{"compound": "W3HfO8", "space_group": "#1", "method": "GGA-PBE", "mean distance from W to its 7 nearest neighbours [Å]": 2.095}
{"compound": "WHfO4", "space_group": "#7", "method": "GGA-PBE", "mean distance from W to its 7 nearest neighbours [Å]": 2.096}